Simulation summary

r2SCAN+rVV10 gives the etch step (*N)2(*NH)Sn(NH2) + HCl(g) → (*N)2(*NH)SnCl + NH3(g) (HCl replacing NH2; Sn in place of the reacting Si atom) on β-Si₃N₄(0001) surface with 6.0 NH₂ groups and 6.0 NH groups per nm² (A_cell = 1.50 nm²) (remark: the saddle covers only a later part of the step) a Sn-Cl distance at the transition state (a bond that the reaction forms) of 2.48 Å, a N-H distance at the transition state (a bond that the reaction forms) of 1.01 Å, a Cl-H distance at the transition state (a bond that the reaction breaks) of 2.56 Å and a Sn-N distance at the transition state (a bond that the reaction breaks) of 2.76 Å. harmonic transition-state theory on r2SCAN+rVV10//rev-vdW-DF2 predicts that the elementary step *Zn(C₂H₅) + *RhF₆ → *Zn(C₂H₅)F + *RhF₅ on the Rh(111) surface (remark: the same calculation in rev-vdW-DF2 missed its lab check on barriers; the saddle is only one stage's, and another may be higher; a lower minimum than the products' lies just after the saddle; DFT didn't follow the whole path; the slab's lower magnetic state isn't used) has a log10 of the backward rate constant in s⁻¹ (300 °C, per site at unit coverages) of -2.6. ωB97M-V//ωB97X-D3(BJ) gives gaseous TaMe4⁻ (anion of: tetramethyltantalum) a ground-state spin multiplicity of 3. r²SCAN predicts that cleavage through a sheet of Hf on Cu sites in the (111) plane of cubic Cu (Fm3̄m) (4.52 Hf atoms/nm² (1 per 4 primitive surface cells), charge-neutral supercell, cleaved between atomic layers 2.06 Å apart, Hf on the relaxed cleavage surface) has a work function (of the face with Hf) of 3.5 eV.